Calculated properties

Task: estimate the r2SCAN+rVV10 result for a surface N atom (bonded to 3 Ga, and to Si of the adsorbate; 0.2 Å above the adsorbate-free surface's top heavy atom) beside reacted SiHCl3 (split into Cl2HSi (on Ga and N) and Cl (on Ga)) on bare GaN(10-10) (coverage 1.01 per nm²) (remark: other products may be lower).
Answer: shortest N–Ga bond length 2.01 Å, maximum bond distance r_max(N–Ga) 2.02 Å and r(N_surf–Si_ads) 1.72 Å